First-principles data

With r²SCAN, we obtain for vacancy-mediated migration of La in V2AlC in P63/mmc, #194 (substitutional on the Al site, paired with V_Al) (remark: not checked against measurements; activation energies built on it missed their lab check) a barrier to migration parallel to the (001) plane of 1.54 eV and an energy of the highest solute–vacancy exchange transition state above the lowest-energy solute–vacancy pair of 1.54 eV.

Calculations on polar orthorhombic (Pca21) ZrO2 with Ti on 12.5% of the cation sites ((111) film at -2% biaxial strain, one quasi-random Zr28Ti4O64 cell) with r2SCAN+rVV10 yield a mean polar displacement of the anions from their fluorite sites of 0.303 Å and a mean biaxial stress (tension positive) of -7.7 GPa.